Calculated properties

Al2O3-covered GaN(0001), N vacancy with added F (charge 0; 0.4 Å into the GaN from the interface at the Ga face (0001) of GaN; nearest its centre are F at 0.0 Å, Ga at 1.9 Å and Ga at 2.0 Å) in a stack
functional: PBEsol on HSE06 geometries
remark: atoms' shifts narrowly missed their lab check; one small model of the interface; the glass has partly ordered
defect-induced O 1s BE shift in the initial-state approximation (one atom, 2.8 Å from the defect center): -0.14 eV
defect-induced N 1s BE shift in the initial-state approximation (one atom, 2.9 Å from the defect center): 0.18 eV
defect-induced N 1s BE shift in the initial-state approximation (one atom, 3.0 Å from the defect center): 0.19 eV
defect-induced Ga 2p BE shift in the initial-state approximation (one atom, 3.1 Å from the defect center): -0.03 eV
defect-induced Ga 2p BE shift in the initial-state approximation (one atom, 3.2 Å from the defect center): 0.13 eV
defect-induced O 1s BE shift in the initial-state approximation (one atom, 3.3 Å from the defect center): 0.09 eV

zinc-blende gallium arsenide, arsenic-site sulfur paired with a gallium vacancy, charge 0, C3v symmetry, local vibrational mode: the only one, 2-fold degenerate
functional: r²SCAN
remark: the ground state's spin is unsure; another spin is lower in r2SCAN; may lie within the host's longitudinal optical band
proportion of the vibrational mode's kinetic energy localised on the sulfur of the defect: 0.75
kinetic energy fraction of the mode localised on the largest contributor of the 3 Ga neighbours at 2.38 Å from the defect S: 0.06
2nd highest kinetic energy distribution (KED) fraction among the 3 gallium atoms 2.38 Å from the defect's sulfur: 0.05
fraction of the mode's kinetic energy on a Ga atom 2.38 Å from the defect's S atom (3rd largest fraction among 3 such atoms): 0.05

hexagonal Ta5N6 (#193), nitrogen-site silver
functional: optB86b-vdW on r2SCAN geometries
remark: not checked against measurements
defect formation energy of dissolved Ag, chemical potentials set by bulk Ag and N2: 5.07 eV

amorphous In-Ga oxide (In:Ga = 1:5), Ga atom (neighbours O at 1.84, 1.85, 1.87 and 1.87 Å; nearest metal Ga at 3.04 Å; 4.63 Å from the defect) at an O vacancy (charge +1; the missing O was bonded to 1 In and 2 Ga; nearest metals In at 2.1 Å, Ga at 2.2 Å, Ga at 2.4 Å, Ga at 2.8 Å and Ga at 2.8 Å)
functional: HSE06 on r2SCAN geometries
remark: a learned potential made the glass; this form is never the stable one in HSE06
s-projected atomic spin population (PAW sphere): 0.005 electrons
p spin population ρp inside the atom's PAW sphere: 0.005 electrons
d-projected spin population within the atomic PAW sphere: 0.001 electrons

HfSiO4 (I41/amd), Sc on Hf's site, charge -1, atom: O with 1 Si at 1.61 Å, 1 Sc at 2.13 Å and 1 Hf at 2.21 Å, 2.1 Å from the defect
functional: r2SCAN ΔSCF
remark: such values missed their lab check
O 1s core-electron binding energy shift (ΔCEBE) relative to the pristine lattice: -0.68 eV
initial-state contribution to the O 1s core-level shift relative to the perfect crystal: -0.68 eV
final-state term of the O 1s CLS (referenced to the defect-free bulk): 0.00 eV

amorphous HfO2 after 0.8 per nm² O-to-2 F replacements on the bare surface, recoil ejection of Hf from the surface, kick along the outward normal to the Hf atom, which has 5 Hf-O and 1 Hf-F bonds to the surface and lies 1.08 Å below the highest atom, 1.19 nm² cell at 0 K, one trajectory after a recoil of 19.77 eV, the departing fragment being the kicked atoms with any ligands that hung on them, less any that have broken away
functional: r2SCAN molecular dynamics
remark: a learned potential made the glass
perpendicular kinetic energy of the ejecting fragment, t = 12.97 fs: 17.34 eV
perpendicular kinetic energy of the ejecting fragment, t = 23.71 fs: 14.62 eV
perpendicular kinetic energy of the ejecting fragment, t = 37.94 fs: 11.57 eV
perpendicular kinetic energy of the ejecting fragment, t = 51.05 fs: 10.14 eV
perpendicular kinetic energy of the ejecting fragment, t = 67.38 fs: 9.31 eV
perpendicular kinetic energy of the ejecting fragment, t = 84.94 fs: 5.05 eV

gaseous Rh(OAc), name: (acetato)rhodium
functional: binary-encounter-Bethe (BEB) theory on G0W0 levels//ωB97X-D3(BJ)
remark: not checked against measurements
total electron-impact ionization cross section at the peak: 15.5 Å²
electron impact energy at maximum σ_ion: 81 eV

a single Sn adatom on Ir(111), unreacted with the surface
functional: r2SCAN+rVV10
remark: this method missed its lab check
atomic binding energy to the surface, referenced to the atom in vacuum (positive if bound): 4.96 eV

non-crystalline Si2N2O with functional groups at areal densities of 1.7 nm⁻² (NH2), 3.4 nm⁻² (OH) and 3.4 nm⁻² (NH), etch step (*O)SiF3 + HCl(g) → *OH + SiClF3(g) (HCl breaking the last Si-O back bond; once the site has reacted with 2 HF; the site also has a dative bond to *NH2), the Si whose 1.77 Å bond is severed, initially bonded to F (1.64, 1.64, 1.67 Å), N (1.75 Å) and O (1.77 Å), simulation cell of 1.18 nm²
functional: RPBE//r2SCAN+rVV10
remark: r2SCAN+rVV10 missed its lab check on barriers; a higher saddle may lie on the way; its edge-sharing tetrahedra may be unusually reactive; one patch of a glass that a learned potential made; one site of one small amorphous model; the reference surface relaxed to a lower form; the surface is metastable, as it has a lower form
transition state energy ETS referenced to the free reactants: 2.70 eV

trigonal SnS2 (tin disulfide) (#164), 1T, shear along [2-1-10] on (0001), with the other stress components fully relaxed
functional: optB88-vdW
remark: the indices depend on the axes' setting, which may be turned 180° about c from the usual one
τ_true at shear strain γ = 1.4%: 0.13 GPa
τ_true at shear strain γ = 3.5%: 0.30 GPa
τ_true at shear strain γ = 5.2%: 0.41 GPa
τ_true at shear strain γ = 6.1%: 0.45 GPa
τ_true at shear strain γ = 7%: 0.47 GPa
τ_true at shear strain γ = 8.8%: 0.49 GPa

gaseous La(NH2)(OiPr)2, name: amidodiisopropoxolanthanum
functional: PBE0-D3(BJ)//ωB97X-D3(BJ)
remark: not checked against measurements
IP_vert: 8.00 eV
adiabatic IP: 7.29 eV
EA_v: 0.37 eV
adiabatic electron affinity (AEA): 0.46 eV
vertical detachment energy of the anion: 0.58 eV

gaseous S(NHMe)(NEtMe)⁺, doublet, cation of: (ethylmethylamido)(methylamido)sulfur
functional: ωB97X-D3(BJ)
ZPVE: 4.562 eV

the reaction chd* → cyclo[CH2CHCHCHCHCH]* + H* on Ru(0001) precovered with 0.6 cymene per nm², 1.59 nm² cell, chd: 1,3-cyclohexadiene, cymene: p-cymene
functional: rev-vdW-DF2
breaking C-H bond distance at the TS: 1.38 Å
magnitude of the imaginary frequency at the transition state in the rigid-slab approximation: 530 cm^-1
net adsorbate charge at the transition state from Bader analysis: -0.43 e

free-standing (110) slab of monoclinic (P21/c) Hf0.5Zr0.5O2 with 8 cation layers, alternating Hf/Zr layers, coverage of 3 HCl per 38 Å² surface cell on each side
functional: one-shot HSE06 on r2SCAN+rVV10 orbitals and geometries
remark: this method missed its lab check; sensitive to the arrangement of H; the k-mesh can miss a band edge
ionisation potential from the bulk valence band maximum at the higher-vacuum-level face: 9.62 eV
bulk-referenced ionization potential on the side with the lower vacuum level: 9.49 eV

Mo(N(CH3)2)3* on Mo(321) with a preadsorbed O coverage of 13.2 nm⁻², in-plane cell area 1.67 nm²
functional: rev-vdW-DF2
remark: the layer has a lower arrangement that the search missed
shortest adsorbate-surface Mo-Mo bond length: 2.64 Å
d(N_ads–Mo_surf), shortest: 2.21 Å
length of the longest Mo-N bond within the adsorbed species: 2.20 Å
length of the longest C-N bond within the adsorbed species: 1.49 Å

tetragonal IrO2 (iridium oxide) (#136), sulfur interstitial migration, in its equilibrium configuration S kicks out a host O atom and occupies its site
functional: r2SCAN+rVV10 on rescaled r2SCAN geometries
remark: not checked against measurements
migration energy for three-dimensional diffusion excluding zero-point energy: 2.30 eV
migration energy Em for three-dimensional diffusion including r2SCAN ZPE: 2.28 eV

interstitial oxygen near the 4H-SiC(11-20)/SiO2 interface, 0.6 Å inside a-SiO2 from interface 1, Si coordination number 2 (q = +2) and 2 (q = -2)
functional: HSE
remark: one site in one model; a metastable level; the defect moves or rebonds away from this site; this method missed its lab check; includes rebonding
1D configuration coordinate offset ΔQ, charge states +1/0: 8.0 amu^½ Å

gaseous InF3(thf), name: trifluoro(tetrahydrofuran)indium
functional: binary-encounter-Bethe (BEB) theory on G0W0 levels//ωB97X-D3(BJ)
remark: not checked against measurements
electron impact energy at maximum σ_ion: 96 eV

a free-standing (0001) film of 7 cation layers cut from wurtzite (P63mc) ZnO, 2×2 cell, with 2 × (OH⁻ added on the positive face and H⁺ added on the negative face), doped with 1 Be for Zn per 36 Å² cell, dopants in the outermost cation layer at the polarization's positive face
functional: r2SCAN on r2SCAN+rVV10 geometries
remark: not checked against measurements
solution energy (taking up wurtzite BeO and giving off wurtzite ZnO): 0.496 eV per Be

single Nb_Si defect in the first atomic layer of Ni/Si-terminated NiSi(010), c > a > b cell setting
functional: rev-vdW-DF2
height of Nb relative to the top atomic plane of the clean surface: 0.20 Å
off-center displacement of Nb: 0.48 Å
d_min(Nb–Ni): 2.42 Å
d_min(Nb–Si): 2.78 Å
Bader charge on Nb: 0.98 e
maximal displacement magnitude among host atoms: 0.24 Å

oxygen-substituted layered hexagonal AlN, held flat, with O on 6.25% of anion sites and charge-compensating vacancies on 2.08% of cation sites, clamped to the wurtzite phase's (0001) plane at -1% biaxial strain, Al47N45O3 cell
functional: HSE06 on r2SCAN+rVV10 geometries
remark: not checked against measurements
valence band maximum relative to that of the wurtzite film, aligned at the anions: 0.54 eV
conduction band minimum relative to that of the wurtzite film, aligned at the anions: 0.82 eV

hexagonal SiC (silicon carbide) (#186), (10-14) facet, 4H polytype, 16.5 Å slab, relaxed in a 1×1 cell, cleaved between planes 0.16 Å apart, Si-terminated on one side and C-terminated on the other, on the Si-terminated face, the C atom 0.48 Å below the outermost atom
functional: r²SCAN
remark: may depend on the slab's thickness
outward displacement from the ideal bulk position: -0.06 Å
displacement parallel to the surface from the ideal bulk site: 0.00 Å
Bader charge: -2.65 e
minimum C-Si distance: 1.754 Å
magnetic moment on the atom: 0.00 μ_B

adsorbate-free Cu(100), C atom (bonded to O and 2 C, and to Cu of the surface; C-O 1.32 Å, C-C 1.39 to 1.52 Å, C-surface Cu 2.28 Å) of intact adsorbed hexafluoroacetylacetone (enol), 0.99 nm⁻² coverage
functional: r2SCAN on r2SCAN+rVV10 geometries
Bader charge on C in the ground state: 0.67 e
Bader charge of C with the core hole (hole charge included): -0.51 e
core-hole-induced increase in the adsorbate's Bader electron count (overestimates CT): 0.78

amorphous 1:4:1 indium-gallium-zinc oxide, O atom (neighbours Ga at 1.88 Å (which has 4 O), Ga at 1.95 Å (5 O), Ga at 1.95 Å (4 O); 3.85 Å from the defect) at an O vacancy (charge 0; the missing O was bonded to 2 Ga and 1 Zn; nearest metals Ga at 1.5 Å, Ga at 1.6 Å, Zn at 2.7 Å, Ga at 3.0 Å and Ga at 3.5 Å)
functional: r2SCAN with a full core hole
remark: such values missed their lab check; a learned potential made the glass
ΔE_onset (O K-edge XAS, relative to the same atom without the defect): 0.63 eV
shift in the center of gravity of the O K-edge absorption relative to the same atom without the defect: -0.08 eV

tetragonal rutile tin dioxide, tin-site indium paired with tin-site antimony, charge +1, spin 1/2, about Cs symmetry, nucleus: In with 6 O at 2.10 to 2.28 Å, part of the defect, 2.28 Å from the atom with the most spin
functional: PBEsol on HSE06 geometries
e²Qq/h of ¹¹⁵In: 181 MHz
atomic spin population (Voronoi partitioning): -0.004 electrons

m-HfO2(010) clad between W(110) electrode layers, O atom (bonded to 1 Si at 1.86 Å and 3 W at 2.09 to 2.31 Å; bonded to the added Si; 1.4 Å outside the electrode's outer plane) at Si on Hf's site (2.8 Å into the monoclinic HfO2(010) from the electrode's outer plane) in a stack
functional: PBEsol ΔSCF on r2SCAN geometries
remark: atoms' shifts narrowly missed their lab check; one small model of the interface; includes a wider rearrangement of the stack; atoms move off their sites; the oxide's binding energies are probably too high
O 1s XPS peak position in binding energy (EF = 0, calibrated to one measured peak): 531.43 eV

adsorbed ZrCl4 on Si(111):F with every surface Si site bearing one F, coverage 0.87 per nm², reacted: split into ZrFCl3 (with F from the surface, on F) and Cl (on Si), 1 Zr-Cl bond opened
functional: rev-vdW-DF2//r2SCAN+rVV10
remark: not checked against measurements; an idealized termination; other products may be lower
adsorption energy of the reacted state relative to the gas-phase molecule (negative if exothermic): -0.37 eV

In2S3 bilayer (α-In2Se3 type) with the upper layer fourfold side up on the lower layer fourfold side down, sliding from AbBcA BaCcB to AbBcA CbAaC, strain: +4% biaxial, stacking order: bottom → top, anions: uppercase
functional: optB86b-vdW
remark: not checked against measurements; this method probably binds layers somewhat too strongly
interlayer BE: 20.40 meV Å⁻²

gas-phase EI fragmentation pathway Cr(CO)5(N2) + e⁻ → [Cr(CO)4(N2)]⁺ + CO + 2e⁻
functional: B2GP-PLYP-D3(BJ)//ωB97X-D3(BJ)
remark: this method's mean absolute error is over its lab check's limit; the double hybrid and the other functionals disagree; a ground state's spin is unsure; spin-contaminated
thermochemical onset at 0 K: 10.70 eV

rutile germanium dioxide (#136), argon at an interstitial site, at the energy minimum of the migration path
functional: GGA-PBEsol
remark: not checked against measurements
V_rel (q = 0): 21.9 Å^3

orthorhombic TiSi (titanium monosilicide) (#62), silicon-site indium, chemical potentials bounded by the elemental phases or spontaneous vacancy formation, competing compounds not considered
functional: r²SCAN
remark: not checked against measurements
solution energy of In under Ti-rich conditions, relative to bulk In: 0.67 eV
solution energy of In under Si-rich conditions, relative to bulk In: 2.28 eV

Al diffusion in bulk Rh
functional: r²SCAN
remark: this method missed its lab check
activation energy for diffusion (including any defect formation energy): 3.47 eV